We ran PBEsol on rutile RuO₂ (at 3 GPa) and found that its unit-cell edge length a is 4.449 Å, its lattice parameter c is 3.088 Å, its theoretical density is 7.231 g cm⁻³, its average nearest-neighbour interatomic distance is 1.926 Å and its shortest interatomic distance involving Ru is 1.926 Å. As measured, RuO2 (P42/mnm) at ambient pressure has a density of 7.06 g/cm³. As measured, RuO2 (tetragonal, P42/mnm) at ambient pressure has a = 4.51, c = 3.11 Å.

We ran r2SCAN on TaWC₂ (space group C2/m) (+3% shear strain between [001] and [010]) and found that its average nearest-neighbour interatomic distance is 2.155 Å, its shortest bond length from C to its first coordination sphere is 2.099 Å and its longest C bond length in the first coordination shell is 2.317 Å.

When SrMn₂O₄ (space group C2/c) is calculated with PBE, the shortest bond length from Mn to its first coordination sphere is 1.883 Å and the longest Mn bond length in the first coordination shell is 1.901 Å.

When TiPdAgSi (space group F-43m) is calculated with PET-MAD-S 1.6 (machine-learned potential), the C11 is 157.6 GPa, the C12 is 138.0 GPa and the C44 is -0.49 GPa.

When SnGe₂N₄ (space group Imma) (+2% biaxial strain in the (001) plane, other dimensions held) is calculated with r2SCAN+rVV10, the directionally averaged hole effective mass (harmonic mean) is 0.712 mₑ, the strain energy is 13.20 meV/atom and the mean biaxial stress (tension positive) is 9.196 GPa.

We ran PBE on MgNi₂P (space group Pnma) and found that its computed E_gap is 0.00 eV.

When Hg₈S₇Se (space group P3m1) is calculated with SevenNet-l3i5 (machine-learned potential), the volume per atom is 27.5 Å^3/atom.

We ran PBEsol on TaNbRu₂ (space group P4/mmm) (+1.5% biaxial strain in the (100) plane) and found that its lattice parameter c is 6.932 Å, its theoretical density is 12.46 g cm⁻³, its average nearest-neighbour interatomic distance is 2.714 Å, its shortest bond length from Nb to its first coordination sphere is 2.837 Å, its longest Nb bond length in the first coordination shell is 3.065 Å and its ε_⊥ (normal to the (100) plane) is -1.188 %.